Simulation summary

According to PBEsol+SOC, FeOs2RuAl8 (Pm) (remark: doubtful: it includes the strain energy of another functional's geometry) has an alloy formation enthalpy from the Pmc21 parent compounds OsRuAl4 and FeOsAl4 of -1.231 meV atom⁻¹.